Calculated properties

[ωB97X-D3(BJ)] gaseous Ti(SMe)4⁺, doublet, rearranged, cation of: tetrakis(methanethiolato)titanium: net atomic charge of titanium in the Hirshfeld scheme = 0.32 e, Hirshfeld atomic spin population of titanium = -0.06